Calculated properties

According to DFT-PBEsol, tetragonal C2GeTa2Zr5 (I4/mmm) (remark: doubtful: the cell and its end members may not have kept one structure) has a Zr3TaC–Ge3TaC mixing energy (Pm-3m endmembers as reference) of -60.27 meV/atom.